At the LDA level, AlIn (P4/mmm, tetragonal) (remark: doubtful: the cell and its end members may not have kept one structure) shows a ΔH_mix from the I4/mmm end members In and Al of 167.6 meV per atom.